Computed values

| compound | system | functional | remark | result |
|---|---|---|---|---|
| a 5-layer stack of BN in Ab Bc Cb Bc Ab stacking | sites lettered from the bottom, anions in capitals | rev-vdW-DF2 | not checked against measurements | van der Waals gap between the facing atomic planes of layers 1 and 2 from the bottom 3.273 angstrom; van der Waals gap between the facing atomic planes of layers 2 and 3 from the bottom 3.275 angstrom; van der Waals gap between the facing atomic planes of layers 3 and 4 from the bottom 3.275 angstrom; van der Waals gap between the facing atomic planes of layers 4 and 5 from the bottom 3.273 angstrom |
| a 4-layer stack of MoS2 in AbA CaC AbA BaB stacking | sites lettered from the bottom, anions in capitals | optB86b-vdW | not checked against measurements | van der Waals gap between the facing atomic planes of layers 1 and 2 from the bottom 3.037 angstrom; van der Waals gap between the facing atomic planes of layers 2 and 3 from the bottom 3.036 angstrom; van der Waals gap between the facing atomic planes of layers 3 and 4 from the bottom 3.059 angstrom |
| a 5-layer stack of WSe2 in AbA CaC AcA CaC AcA stacking | sites lettered from the bottom, anions in capitals | optB86b-vdW | not checked against measurements | van der Waals gap between the facing atomic planes of layers 1 and 2 from the bottom 3.200 angstrom; van der Waals gap between the facing atomic planes of layers 2 and 3 from the bottom 3.190 angstrom; van der Waals gap between the facing atomic planes of layers 3 and 4 from the bottom 3.190 angstrom; van der Waals gap between the facing atomic planes of layers 4 and 5 from the bottom 3.189 angstrom |
| few-layer WS2 (N = 4, stacking order AbA BcB CbC BcB) | sites lettered from the bottom, anions in capitals | rev-vdW-DF2 | not checked against measurements | van der Waals gap between the facing atomic planes of layers 1 and 2 from the bottom 3.051 angstrom; van der Waals gap between the facing atomic planes of layers 2 and 3 from the bottom 3.055 angstrom; van der Waals gap between the facing atomic planes of layers 3 and 4 from the bottom 3.056 angstrom |